WNi<sub>8</sub> in No. 139
functional: PET-OMat-S (machine-learned potential)
G<sub>VRH</sub>: 92.80 GPa
Young's modulus (Voigt–Reuss–Hill average): 243.3 GPa
elastic constant C<sub>11</sub>: 367.6 GPa
elastic constant C<sub>12</sub>: 96.37 GPa
elastic constant C<sub>13</sub>: 177.3 GPa
elastic constant C<sub>33</sub>: 289.5 GPa

TiAl<sub>5</sub>TaCr<sub>2</sub> in No. 8
functional: PET-OMat-S (machine-learned potential)
G<sub>VRH</sub>: 59.57 GPa
Young's modulus (Voigt–Reuss–Hill average): 155.5 GPa
VRH Poisson's ratio: 0.305
aggregate compressional wave velocity V<sub>P</sub>: 6.056 km s⁻¹
polycrystalline transverse sound velocity: 3.205 km s⁻¹
θ<sub>D</sub> from the mean sound velocity: 433.6 K

MgCd<sub>2</sub>Zn<sub>3</sub>S<sub>6</sub> in No. 156, P3m1 order with 21% unlike pairs
functional: PET-MAD-S 1.6+D3(BJ) (machine-learned potential)
G<sub>VRH</sub>: 22.63 GPa
Young's modulus (Voigt–Reuss–Hill average): 61.08 GPa
elastic constant C<sub>11</sub>: 102.8 GPa
elastic constant C<sub>12</sub>: 49.57 GPa
elastic constant C<sub>13</sub>: 45.12 GPa
elastic constant C<sub>33</sub>: 125.8 GPa

Co<sub>3</sub>GeTe<sub>4</sub> in No. 121
functional: PET-OMat-S (machine-learned potential)
G<sub>VRH</sub>: 13.17 GPa
Young's modulus (Voigt–Reuss–Hill average): 34.81 GPa
elastic constant C<sub>11</sub>: 42.80 GPa
elastic constant C<sub>12</sub>: 26.16 GPa
elastic constant C<sub>13</sub>: 26.51 GPa
elastic constant C<sub>33</sub>: 48.89 GPa

MgPd<sub>4</sub>Zn<sub>2</sub>Ga in No. 65
functional: PET-OMat-S (machine-learned potential)
G<sub>VRH</sub>: 41.30 GPa
Young's modulus (Voigt–Reuss–Hill average): 111.8 GPa
ω<sub>max</sub>(Γ) of the simulation cell: 281.9 cm⁻¹
relative energy vs. P4/mmm ordering: -0.873 meV/atom
VRH Poisson's ratio: 0.353
aggregate compressional wave velocity V<sub>P</sub>: 4.485 km s⁻¹

PbCd4Se5 in I-4
functional: r2SCAN
G<sub>VRH</sub>: 8.03 GPa
Young's modulus (Voigt–Reuss–Hill average): 22.79 GPa
elastic constant C<sub>11</sub>: 56.05 GPa
elastic constant C<sub>12</sub>: 41.76 GPa
elastic constant C<sub>13</sub>: 43.19 GPa

TiTa2SnC4 in R3m
functional: PET-OMAD-S (machine-learned potential)
G<sub>VRH</sub>: 133.4 GPa
Young's modulus (Voigt–Reuss–Hill average): 338.4 GPa
elastic constant C<sub>11</sub>: 453.5 GPa
elastic constant C<sub>12</sub>: 148.9 GPa
elastic constant C<sub>13</sub>: 139.6 GPa
elastic constant C<sub>33</sub>: 427.7 GPa

Sc<sub>3</sub>NiGa<sub>3</sub>Ge<sub>2</sub> in No. 189
functional: MACE-MPA-0 (machine-learned potential)
G<sub>VRH</sub>: 49.62 GPa
Young's modulus (Voigt–Reuss–Hill average): 126.5 GPa
elastic constant C<sub>11</sub>: 141.0 GPa
elastic constant C<sub>12</sub>: 70.39 GPa
elastic constant C<sub>13</sub>: 64.22 GPa
elastic constant C<sub>33</sub>: 165.5 GPa

PtNiCu<sub>3</sub>Al<sub>5</sub> in No. 8
functional: PET-OMat-S (machine-learned potential)
G<sub>VRH</sub>: 61.94 GPa
Young's modulus (Voigt–Reuss–Hill average): 159.9 GPa
VRH Poisson's ratio: 0.291
aggregate compressional wave velocity V<sub>P</sub>: 5.561 km s⁻¹
polycrystalline transverse sound velocity: 3.019 km s⁻¹
θ<sub>D</sub> from the mean sound velocity: 414.6 K

Ti<sub>2</sub>ZrTaW<sub>4</sub>Si<sub>4</sub> in No. 38, on the lattice of Hf2ZrTaW4Si4
functional: PET-MAD-S 1.6 (machine-learned potential)
G<sub>VRH</sub>: 98.56 GPa
Young's modulus (Voigt–Reuss–Hill average): 249.2 GPa
VRH Poisson's ratio: 0.264
aggregate compressional wave velocity V<sub>P</sub>: 5.360 km s⁻¹
polycrystalline transverse sound velocity: 3.035 km s⁻¹
θ<sub>D</sub> from the mean sound velocity: 401.1 K

Sc<sub>3</sub>InS<sub>6</sub> in No. 36
functional: PET-MAD-S 1.6 (machine-learned potential)
G<sub>VRH</sub>: 30.76 GPa
Young's modulus (Voigt–Reuss–Hill average): 80.32 GPa
VRH Poisson's ratio: 0.306
aggregate compressional wave velocity V<sub>P</sub>: 5.566 km s⁻¹
polycrystalline transverse sound velocity: 2.945 km s⁻¹
θ<sub>D</sub> from the mean sound velocity: 357.0 K

Lu<sub>2</sub>C<sub>2</sub>N<sub>4</sub>O in No. 15
functional: MACE-MPA-0 (machine-learned potential)
G<sub>VRH</sub>: 39.73 GPa
Young's modulus (Voigt–Reuss–Hill average): 108.9 GPa
VRH Poisson's ratio: 0.371
aggregate compressional wave velocity V<sub>P</sub>: 5.263 km s⁻¹
polycrystalline transverse sound velocity: 2.382 km s⁻¹
θ<sub>D</sub> from the mean sound velocity: 351.7 K

MgCoPt<sub>2</sub>B in No. 123, on the lattice of MgCoNi2B
functional: PBEsol
G<sub>VRH</sub>: 144.3 GPa
Young's modulus (Voigt–Reuss–Hill average): 387.4 GPa
elastic constant C<sub>11</sub>: 881.7 GPa
elastic constant C<sub>12</sub>: 299.6 GPa
elastic constant C<sub>13</sub>: 228.6 GPa
elastic constant C<sub>33</sub>: 533.1 GPa

MnSe in No. 194
functional: r2SCAN
remark: not the ground state; doubtful: it relaxed to a cell whose proportions differ from the given one's by over 8%
G<sub>VRH</sub>: 29.77 GPa
Young's modulus (Voigt–Reuss–Hill average): 78.66 GPa
elastic constant C<sub>11</sub>: 115.6 GPa
elastic constant C<sub>12</sub>: 55.57 GPa
elastic constant C<sub>13</sub>: 44.71 GPa
elastic constant C<sub>33</sub>: 138.8 GPa

ordered GaP<sub>0.5</sub>Sb<sub>0.5</sub> in No. 156
functional: PET-MAD-S 1.6 (machine-learned potential)
G<sub>VRH</sub>: 36.33 GPa
Young's modulus (Voigt–Reuss–Hill average): 90.82 GPa
elastic constant C<sub>11</sub>: 109.3 GPa
elastic constant C<sub>12</sub>: 38.31 GPa
elastic constant C<sub>13</sub>: 27.63 GPa
elastic constant C<sub>33</sub>: 140.2 GPa

CuGaCl4 in P-1
functional: SevenNet-0+D3(BJ) (machine-learned potential)
G<sub>VRH</sub>: 8.27 GPa
Young's modulus (Voigt–Reuss–Hill average): 21.10 GPa
VRH Poisson's ratio: 0.276

HfZr<sub>5</sub>C<sub>6</sub> in No. 191
functional: SevenNet-0 (machine-learned potential)
G<sub>VRH</sub>: 95.62 GPa
Young's modulus (Voigt–Reuss–Hill average): 252.1 GPa
VRH Poisson's ratio: 0.318
aggregate compressional wave velocity V<sub>P</sub>: 6.950 km s⁻¹
polycrystalline transverse sound velocity: 3.589 km s⁻¹
θ<sub>D</sub> from the mean sound velocity: 506.6 K

Mg<sub>2</sub>LaBiO<sub>6</sub> in No. 146
functional: MACE-MPA-0 (machine-learned potential)
G<sub>VRH</sub>: 52.49 GPa
Young's modulus (Voigt–Reuss–Hill average): 134.2 GPa
elastic constant C<sub>11</sub>: 202.2 GPa
elastic constant C<sub>12</sub>: 88.33 GPa
elastic constant C<sub>13</sub>: 55.48 GPa
elastic constant C<sub>33</sub>: 136.1 GPa

HfV4C4P in I4/mmm
functional: MACE-MPA-0 (machine-learned potential)
G<sub>VRH</sub>: 109.4 GPa
Young's modulus (Voigt–Reuss–Hill average): 280.2 GPa
elastic constant C<sub>11</sub>: 360.1 GPa
elastic constant C<sub>12</sub>: 167.4 GPa
elastic constant C<sub>13</sub>: 70.59 GPa
elastic constant C<sub>33</sub>: 591.5 GPa

Al<sub>3</sub>S<sub>4</sub> in No. 12
functional: MACE-MPA-0 (machine-learned potential)
G<sub>VRH</sub>: 37.26 GPa
Young's modulus (Voigt–Reuss–Hill average): 93.44 GPa
VRH Poisson's ratio: 0.254
aggregate compressional wave velocity V<sub>P</sub>: 6.266 km s⁻¹
polycrystalline transverse sound velocity: 3.599 km s⁻¹
θ<sub>D</sub> from the mean sound velocity: 460.6 K

MgZn<sub>4</sub>S<sub>3</sub>Se<sub>2</sub> in No. 44
functional: PET-OMat-S (machine-learned potential)
G<sub>VRH</sub>: 27.30 GPa
Young's modulus (Voigt–Reuss–Hill average): 71.20 GPa
VRH Poisson's ratio: 0.304
aggregate compressional wave velocity V<sub>P</sub>: 4.889 km s⁻¹
polycrystalline transverse sound velocity: 2.595 km s⁻¹
θ<sub>D</sub> from the mean sound velocity: 307.6 K

TiCo4Cu in F-43m
functional: SevenNet-l3i5 (machine-learned potential)
G<sub>VRH</sub>: 72.80 GPa
Young's modulus (Voigt–Reuss–Hill average): 188.9 GPa
elastic constant C<sub>11</sub>: 236.8 GPa
elastic constant C<sub>12</sub>: 114.9 GPa
elastic constant C<sub>44</sub>: 82.00 GPa
VRH Poisson's ratio: 0.297

LaCu<sub>2</sub>Ga in No. 194
functional: SevenNet-0 (machine-learned potential)
remark: doubtful: it relaxed to a cell whose proportions differ from the given one's by over 8%
G<sub>VRH</sub>: 19.55 GPa
Young's modulus (Voigt–Reuss–Hill average): 54.12 GPa
elastic constant C<sub>11</sub>: 116.0 GPa
elastic constant C<sub>12</sub>: 78.03 GPa
elastic constant C<sub>13</sub>: 66.63 GPa
elastic constant C<sub>33</sub>: 76.56 GPa

Hf4Se2TeS5 in Cm
functional: rVV10
G<sub>VRH</sub>: 21.96 GPa
Young's modulus (Voigt–Reuss–Hill average): 54.29 GPa
VRH Poisson's ratio: 0.236
m<sub>h</sub>* (harmonic average over directions): 0.332 m_e

IrCo4Ni3 in C2/m
functional: SevenNet-l3i5 (machine-learned potential)
G<sub>VRH</sub>: 94.80 GPa
Young's modulus (Voigt–Reuss–Hill average): 249.8 GPa
VRH Poisson's ratio: 0.318
aggregate compressional wave velocity V<sub>P</sub>: 5.640 km s⁻¹
polycrystalline transverse sound velocity: 2.915 km s⁻¹
θ<sub>D</sub> from the mean sound velocity: 433.8 K

Co<sub>7</sub>Ir in No. 187
functional: MACE-MPA-0 (machine-learned potential)
G<sub>VRH</sub>: 103.8 GPa
Young's modulus (Voigt–Reuss–Hill average): 268.1 GPa
elastic constant C<sub>11</sub>: 371.0 GPa
elastic constant C<sub>12</sub>: 156.0 GPa
elastic constant C<sub>13</sub>: 116.4 GPa
elastic constant C<sub>33</sub>: 403.9 GPa

ordered Ge<sub>0.125</sub>Si<sub>0.875</sub> in No. 115
functional: r2SCAN
G<sub>VRH</sub>: 67.82 GPa
Young's modulus (Voigt–Reuss–Hill average): 164.0 GPa
elastic constant C<sub>11</sub>: 192.9 GPa
elastic constant C<sub>12</sub>: 30.58 GPa
elastic constant C<sub>13</sub>: 59.23 GPa

Ta2CrZn in P4/mmm
functional: MACE-MPA-0 (machine-learned potential)
G<sub>VRH</sub>: 44.80 GPa
Young's modulus (Voigt–Reuss–Hill average): 121.2 GPa
elastic constant C<sub>11</sub>: 228.7 GPa
elastic constant C<sub>12</sub>: 121.1 GPa
elastic constant C<sub>13</sub>: 127.3 GPa
elastic constant C<sub>33</sub>: 125.0 GPa

Ba2Lu2O5 in P4/mmm, at 20 GPa
functional: r2SCAN
G<sub>VRH</sub>: 53.46 GPa
Young's modulus (Voigt–Reuss–Hill average): 145.6 GPa
elastic constant C<sub>11</sub>: 306.4 GPa
elastic constant C<sub>12</sub>: 220.2 GPa
elastic constant C<sub>13</sub>: 118.5 GPa

Pb<sub>6</sub>SnS<sub>3</sub>Se<sub>4</sub> in No. 8
functional: MACE-MPA-0 (machine-learned potential)
G<sub>VRH</sub>: 20.07 GPa
Young's modulus (Voigt–Reuss–Hill average): 51.92 GPa
VRH Poisson's ratio: 0.293
aggregate compressional wave velocity V<sub>P</sub>: 3.058 km s⁻¹
polycrystalline transverse sound velocity: 1.654 km s⁻¹
θ<sub>D</sub> from the mean sound velocity: 179.5 K

LaAu<sub>2</sub>Zn<sub>2</sub> in No. 139
functional: MACE-MPA-0 (machine-learned potential)
G<sub>VRH</sub>: 14.39 GPa
Young's modulus (Voigt–Reuss–Hill average): 40.63 GPa
elastic constant C<sub>11</sub>: 82.21 GPa
elastic constant C<sub>12</sub>: 69.95 GPa
elastic constant C<sub>13</sub>: 74.05 GPa
elastic constant C<sub>33</sub>: 101.0 GPa

CoPd<sub>3</sub>Ni<sub>4</sub> in No. 123
functional: EAM (force field)
G<sub>VRH</sub>: 50.95 GPa
Young's modulus (Voigt–Reuss–Hill average): 137.6 GPa
elastic constant C<sub>11</sub>: 234.9 GPa
elastic constant C<sub>12</sub>: 90.73 GPa
elastic constant C<sub>13</sub>: 137.7 GPa
elastic constant C<sub>33</sub>: 179.5 GPa